{"formula": "Bi₂SbTe", "sg": "R-3m", "case": "(10-10) facet, 8.0 Å thick layer", "xc": "optB86b-vdW", "remark": "doubtful: it includes the strain energy of another functional's geometry", "surface energy per unit area [J m-2]": 0.47}
{"formula": "HfMn2P2", "sg": "I4/mmm", "case": "(100) surface, 7.6 Å film", "xc": "GGA-PBEsol", "surface energy per unit area [J m-2]": 2.66}
{"formula": "rubidium mercury oxide (Rb₄Hg₂O)", "sg": "C2/m", "case": "(010) facet, 10.6 Å thick layer", "xc": "GGA-PBEsol", "surface energy per unit area [J m-2]": 0.19}
{"formula": "Mn-Fe-Ni compound MnFe₄Ni₅", "sg": "P4/m", "case": "(101) facet, 8.9 Å thick layer", "xc": "MACE-MPA-0 (machine-learned potential)", "surface energy per unit area [J m-2]": 2.74}
{"formula": "W-Pt compound WPt₂", "sg": "Cmcm", "case": "(001) facet, 11.3 Å thick layer", "xc": "r²SCAN", "surface energy per unit area [J m-2]": 2.10}
{"formula": "magnesium lanthanum germanide (Mg₃La₄Ge)", "sg": "P4/mmm", "case": "(110) facet, 11.1 Å thick layer", "xc": "GGA-PBEsol", "surface energy per unit area [J m-2]": 0.85}
{"formula": "Co-Pt-Ni compound CoPt₄Ni₄", "sg": "I4/mmm", "case": "(100) facet, 11.9 Å thick layer", "xc": "HSE", "remark": "doubtful: it includes the strain energy of another functional's geometry", "surface energy per unit area [J m-2]": 1.83}
{"formula": "molybdenum chromium carbide (MoCrC)", "sg": "P3m1", "case": "(11-20) facet, 5.9 Å thick layer", "xc": "r²SCAN", "remark": "doubtful", "surface energy per unit area [J m-2]": 2.85}
{"formula": "yttrium bismuth selenide (Y₆BiSe₅)", "sg": "C2/m", "case": "(010) facet, 18.4 Å thick layer", "xc": "DFT-LDA", "remark": "doubtful: it includes the strain energy of another functional's geometry", "surface energy per unit area [J m-2]": 1.11}
{"formula": "Ba5CaMg4", "sg": "P4/mmm", "case": "(101) surface, 12.7 Å film", "xc": "HSE", "remark": "doubtful: it includes the strain energy of another functional's geometry", "surface energy per unit area [J m-2]": 0.46}
{"formula": "Ta3Nb3Pt2", "sg": "R32", "case": "(10-10) surface, 10.5 Å film", "xc": "HSE", "remark": "doubtful: it includes the strain energy of another functional's geometry", "surface energy per unit area [J m-2]": 2.78}
{"formula": "Ta-Mo compound TaMo₅", "sg": "P-3m1", "case": "(11-20) facet, 6.7 Å thick layer", "xc": "GGA-PBEsol", "surface energy per unit area [J m-2]": 3.22}
{"formula": "Pd-Ni-Cu compound Pd₃NiCu₂", "sg": "P4/mmm", "case": "(110) facet, 4.1 Å thick layer", "xc": "GGA-PBEsol", "surface energy per unit area [J m-2]": 1.87}
{"formula": "SrHOBr", "sg": "C2/m", "case": "(010) surface, 6.4 Å film", "xc": "r²SCAN", "surface energy per unit area [J m-2]": 0.46}
{"formula": "yttrium zirconium arsenide (YZrAs)", "sg": "P4/nmm", "case": "(100) facet, 4.1 Å thick layer", "xc": "AM05", "remark": "doubtful: it includes the strain energy of another functional's geometry", "surface energy per unit area [J m-2]": 1.57}
{"formula": "NbW2Mo3", "sg": "Cmmm", "case": "(010) surface, 9.5 Å film", "xc": "r2SCAN+SOC", "surface energy per unit area [J m-2]": 4.18}
{"formula": "Fe2PtPdNi2", "sg": "P4/mmm", "case": "(110) surface, 11.1 Å film", "xc": "HISS", "remark": "doubtful: it includes the strain energy of another functional's geometry", "surface energy per unit area [J m-2]": 1.41}
{"formula": "indium selenide (In₃Se)", "sg": "R-3m", "case": "(11-20) facet, 3.9 Å thick layer", "xc": "rev-vdW-DF2", "remark": "doubtful: it includes the strain energy of another functional's geometry", "surface energy per unit area [J m-2]": 0.44}
{"formula": "Cd3S2Te", "sg": "Imm2", "case": "(100) surface, 6.4 Å film", "xc": "MACE-MPA-0 (machine-learned potential)", "surface energy per unit area [J m-2]": 0.27}
{"formula": "barium zincate", "sg": "Pna2₁", "case": "(010) facet, 11.0 Å thick layer", "xc": "r²SCAN", "surface energy per unit area [J m-2]": 0.56}
{"formula": "Y2PdGa", "sg": "P4/mmm", "case": "(110) surface, 4.9 Å film", "xc": "N12", "remark": "doubtful: it includes the strain energy of another functional's geometry", "surface energy per unit area [J m-2]": 1.24}
{"formula": "Mg₃SSe₂", "sg": "Immm", "case": "(010) facet, 10.7 Å thick layer", "xc": "BEEF-vdW", "remark": "doubtful: it includes the strain energy of another functional's geometry", "surface energy per unit area [J m-2]": 0.41}
{"formula": "Ta-Mo compound Ta₂Mo₅", "sg": "R-3m", "case": "(0001) facet, 19.3 Å thick layer", "xc": "GGA-PBEsol", "surface energy per unit area [J m-2]": 3.27}
{"formula": "Ag-Sn compound AgSn", "sg": "I4/m", "case": "(110) facet, 15.0 Å thick layer", "xc": "GGA-PBEsol", "surface energy per unit area [J m-2]": 0.51}